Calculated properties

Ge₃Si₃N₈ in R-3m, neutral point defect V(N) (next to 3 Ge and 1 Si), 28-atom cell, μ_i = μ_i(pure element)
functional: PBE
energy of formation: 3.31 eV

Sn2Pb2P2BrCl in P2/m
functional: PBEsol
density: 6.447 g/cm^3
average nearest-neighbour interatomic distance: 2.889 angstrom
length of lattice vector a: 7.145 angstrom
b-axis lattice constant: 4.156 angstrom
unit-cell edge length c: 7.609 angstrom
lattice angle β of the conventional cell: 109.1 °

MgFeF₄ in Cmmm
functional: LDA
remark: doubtful: it includes the strain energy of another functional's geometry
E_form: -2.84 eV per atom

CoPt₂NiSi₂ in R3m, (11-20) surface, film 3.9 angstroms in thickness
functional: PBE
E_vac − E_F: 4.66 eV

WTiSi₂ in P-6m2, (010) surface, film 5.9 angstroms in thickness
functional: PBE
E_vac − E_F: 3.79 eV

Ga2AlAs3 in Imm2, (010) surface, 18.3 Å film
functional: PBE+D3
remark: doubtful: it includes the strain energy of another functional's geometry
surface energy γ: 0.74 J m-2

Mg3La3Tl2Ga in P-6
functional: PBEsol
remark: doubtful: it includes the strain energy of another functional's geometry
E_form: -0.45 eV per atom

ScVTe₁₀ in Amm2, nanosheet, number of layers: 2
functional: PBE+D3(BJ)
remark: doubtful
E_vac − E_F: 4.48 eV